Simulation summary

| Crystal | Space group | System | Functional | Result |
|---|---|---|---|---|
| Ti2NbAlC2 | P3m1 | - | PBEsol | electronic DOS in a window of about ±0.4 eV centered on the Fermi energy 0.335 states/eV per atom |
| SnGe2O6 | C2 | P1 order with 33% unlike pairs | rigid-ion Morse (force field) | configurational energy relative to the ordered C2 structure containing 67% unlike pairs 10.82 meV per atom |